With r2SCAN meta-GGA, we obtain for Ni3Lu (P-4m2) a formation energy of -0.36 eV per atom.
Calculations on PaTe3 (P21/m) with r²SCAN+rVV10 yield a formation energy of -0.88 eV per atom.
Calculations on SnGa2ZnP4 (I-4) with r2SCAN meta-GGA yield a formation energy of -0.40 eV per atom.
Calculations on InNi6Te (P-6m2) with r²SCAN+rVV10 yield a formation energy of -0.01 eV per atom.
Calculations on Ga3Fe4Ag5Se12 (I-4) with r2SCAN meta-GGA yield a formation energy of -0.41 eV per atom.
Calculations on Ir4NaSi4 (P4/mmm) with r2SCAN meta-GGA yield a formation energy of -0.59 eV per atom.
Calculations on TaSiAs (P4/nmm) with r2SCAN meta-GGA yield a formation energy of -0.54 eV per atom.
With r²SCAN+rVV10, we obtain for MgCsP (P4/nmm) a formation energy of -0.81 eV per atom.
With r2SCAN meta-GGA, we obtain for GaZr4C3 (P6_3/mmc) a formation energy of -0.94 eV per atom.
With r2SCAN meta-GGA, we obtain for Hf4TlC2Bi3 (R-3m) a formation energy of -0.59 eV per atom.
With r2SCAN meta-GGA, we obtain for RbSrRu4As4 (P4/mmm) a formation energy of -0.63 eV per atom.
With r²SCAN+U+rVV10, we obtain for VCu2TlO5 (P4mm) a formation energy of -1.33 eV per atom.
Calculations on GaZnPt2 (P4/mmm) with r2SCAN meta-GGA yield a formation energy of -0.59 eV per atom.
With r2SCAN meta-GGA, we obtain for Al2GaZr (I4/mmm) a formation energy of -0.52 eV per atom.
Calculations on bismuth zirconate (Fd-3m) with r2SCAN meta-GGA yield a formation energy of -2.55 eV per atom.
Calculations on Co4HfSi2 (P4_2/mnm) with r2SCAN meta-GGA yield a formation energy of -0.45 eV per atom.
Calculations on GaCuSiSe4 (I-4) with HSE06 hybrid DFT yield a formation energy of -0.55 eV per atom.
Calculations on KPtGa6 (P4/mmm) with r2SCAN meta-GGA yield a formation energy of -0.36 eV per atom.
In the lab, AlO(OH) (Pnma) shows a formation enthalpy of -1000 kJ/mol (α, orthorhombic, 298.15 K). Calculations on diaspore (aluminium oxyhydroxide) with r2SCAN meta-GGA yield a formation energy of -2.50 eV per atom.
With r2SCAN meta-GGA, we obtain for Zr12BaC9O6 (Cmcm) a formation energy of -1.87 eV per atom.
Calculations on NbHf3C4 (Pm-3m) with r2SCAN meta-GGA yield a formation energy of -0.99 eV per atom.
Measurements on Bi2O3 (P21/c) find a formation enthalpy of -573.9 kJ/mol. Calculations on epsilon-bismuth(III) oxide with r²SCAN+rVV10 yield a formation energy of -1.33 eV per atom.
With r2SCAN meta-GGA, we obtain for CuPt2Li6 (R-3m) a formation energy of -0.39 eV per atom.
With DFT-LDA, we obtain for OsLa (P6_3/mmc) a formation energy of -0.02 eV per atom.
With r2SCAN meta-GGA, we obtain for orthorhombic BeSiN2 (Pna21) a formation energy of -1.40 eV per atom.
With r²SCAN+rVV10, we obtain for Zr9Sc4S24 (P-3m1) a formation energy of -1.88 eV per atom.
With r2SCAN meta-GGA, we obtain for Ta4CN3 (P-6m2) a formation energy of -1.08 eV per atom.
Calculations on TiPbKCsO4 (R3) with r2SCAN meta-GGA yield a formation energy of -2.27 eV per atom.
With r2SCAN meta-GGA, we obtain for Ni5Si (Cmmm) a formation energy of -0.26 eV per atom.
Calculations on PtNiO3 (P2_1/c) with r²SCAN+U yield a formation energy of -0.90 eV per atom.
Calculations on Ba3Ge2Se2 (Amm2) with r²SCAN+rVV10 yield a formation energy of -1.48 eV per atom.
Calculations on La2SrO2 (I4/mmm) with r²SCAN+rVV10 yield a formation energy of -2.45 eV per atom.